DFT results

LaVGe₃ (space group P6₃/mmc, No. 194) by DFT (r2SCAN) → percent change in lattice parameter a per 1% change in volume 0.27, % change in c per 1% change in cell volume 0.46